Simulation summary

formula  space group  theory  remark  result
Na2LaTcN4  C2  DFT-PBEsol  -  median energy of the optical transitions 4.197 eV
ordered GeMgS1.5Te0.5  Cm, #8  B3LYP  -  median energy of the optical transitions 4.688 eV
ordered Cs0.5K1.5H2SSe  P1, #1  PBE0  -  median energy of the optical transitions 9.598 eV
BaSnS3  Pnma, #62  mBEEF  -  median energy of the optical transitions 6.037 eV
ordered Sn0.125Ge0.25Si0.625  I-42m, #121  B3LYP  -  median energy of the optical transitions 4.905 eV
ordered Mo0.75W0.25SSe  Pm, #6  B3PW91  -  median energy of the optical transitions 5.207 eV
BaSrIn4O8  Pm  DSH  -  median energy of the optical transitions 11.26 eV
ordered Mg4SnSe2.5S0.5Te2  Pm, #6  HSE03  -  median energy of the optical transitions 4.291 eV
CsKS  Pnma  WC  -  median energy of the optical transitions 5.564 eV
ordered Ba0.5Sr0.5BiCuS3  Amm2, #38  optPBE-vdW  -  median energy of the optical transitions 4.132 eV
ordered AgZnIn0.5Ga0.5S3  P1, #1  HSEsol  -  median energy of the optical transitions 6.807 eV
ordered Sn0.25Ge0.5Si0.25C  I-4, #82  TASK  -  median energy of the optical transitions 7.375 eV
CuGaBr4  C2, #5  evGW0@r2SCAN  -  median energy of the optical transitions 9.469 eV
LaBiO2I2  P4mm, #99  r2SCAN+D3(BJ)  -  median energy of the optical transitions 5.735 eV
SrPbH6  R-3  MS2  doubtful: so small a gap may close between the k-points  median energy of the optical transitions 5.025 eV
ordered Ga0.75Al0.125In0.125As0.75Sb0.25  Pm, #6  DFT-r2SCAN  -  median energy of the optical transitions 3.941 eV; energy of mixing from Ga3AlAs3Sb and Ga3InAs3Sb in the R3m structure -1.806 meV/atom